crystal	space group	system	functional	result
CdPbSeTe	P3m1	at 1.5 GPa	r²SCAN+D3(BJ)	lowest zone-center optical phonon frequency (negative if imaginary) 13.29 cm^-1
Ga5RhZr3	P-62m, hexagonal	-	PET-OMat-S (machine-learned potential)	lowest zone-center optical phonon frequency (negative if imaginary) 107.9 cm^-1
Mg3GeN	Pm-3m	-	LDA	V/N 14.7 Å³ per atom
NbGaO4	F-43m, cubic	-	DD-RSH-CAM	calculated smallest valence-to-conduction band gap at the same k-point 9.436 eV
Bi2CaO6	P-31m, trigonal	-	r2SCAN	calculated smallest valence-to-conduction band gap at the same k-point 1.850 eV
Zn2Mg3S3Se2	R3m, rhombohedral	at the lattice parameters of Cd3Zn2S3Se2	r2SCAN	lowest zone-center optical phonon frequency (negative if imaginary) 37.31 cm^-1; relative permittivity εr (electronic contribution, averaged over directions) 4.696; n_avg (long-wavelength limit, mean over directions) 2.167; optical birefringence (extraordinary minus ordinary) -0.069
InCuCa2S4	I-42m, tetragonal	-	vdW-DF	V/N 27.9 Å³ per atom
Bi4YLa3	Cmmm, orthorhombic	-	PET-OMat-S (machine-learned potential)	lowest zone-center optical phonon frequency (negative if imaginary) 43.23 cm^-1